| crystal | system | method | remark | result |
|---|---|---|---|---|
| amorphous 1:2:1 indium-gallium-zinc oxide | O atom (bonded to 1 In, 1 Ga and 1 Zn; 2.83 Å from the defect) at an O vacancy holding two H (charge 0; as two H on metals; the missing O was bonded to 1 In, 1 Ga and 1 Zn; nearest metals Zn at 1.8 Å, Ga at 2.1 Å, In at 2.6 Å, Ga at 3.1 Å and Ga at 3.2 Å) | DFT (r2SCAN) | such values missed their lab check; a learned potential made the glass | quadrupole coupling C_Q of ¹⁷O 5.92 MHz; field-gradient asymmetry η 0.32 |
| amorphous form of Ga2O3 | O atom (bonded to 3 Ga; 3.20 Å from the defect) at an O vacancy holding one H (charge -1; as H on metal; the missing O was bonded to 3 Ga; nearest metals Ga at 1.7 Å, Ga at 1.9 Å, Ga at 2.1 Å, Ga at 3.1 Å and Ga at 3.3 Å) | LAK on r²SCAN geometries | such values missed their lab check; a learned potential made the glass; metals trap two of the electrons; includes a lasting rearrangement of the glass | quadrupole coupling C_Q of ¹⁷O 4.81 MHz |